Calculated properties

β-Si3N4(0001) with 6.0 Si-H and 6.0 NH per nm², one impact of a neutral 25 eV Ar atom, incident along the normal, aimed at a point 0.1 Å from the highest Si atom, on a line that passes 0.90 Å from H 1.0 Å above the top and 0.10 Å from Si 0.1 Å below the top, slab at 0 K, depths below the host's highest atom, negative above it / r²SCAN molecular dynamics (remark: one trajectory, not a mean) / kinetic energy of the slab (at 55.2 fs): 6.76 eV / kinetic energy of the slab (at 72.6 fs): 5.24 eV / kinetic energy of the slab (at 89.8 fs): 6.57 eV / kinetic energy of the slab (at 130.2 fs): 7.85 eV / kinetic energy of the slab (at 210.8 fs): 5.03 eV
monoclinic HfO$_2$(-111) after chlorination, with terminal and bridging Cl densities of 2.3 and 6.9 per nm², one impact of a neutral 50 eV Ar atom, polar angle 0°, aim offset 0.1 Å from the middle of the largest open gap between the top atoms, incoming line 0.14 Å from O (0.6 Å below top) and 1.89 Å from Hf (0.1 Å below top), 0 K substrate, depths below the host's highest atom, negative above it / r²SCAN molecular dynamics (remark: one trajectory, not a mean) / kinetic energy of the slab (at 0.8 fs): 0.00 eV / kinetic energy of the slab (at 5 fs): 0.00 eV / kinetic energy of the slab (at 9.2 fs): 0.00 eV / kinetic energy of the slab (at 13.4 fs): 0.02 eV / kinetic energy of the slab (at 17.7 fs): 0.15 eV / kinetic energy of the slab (at 22.2 fs): 0.64 eV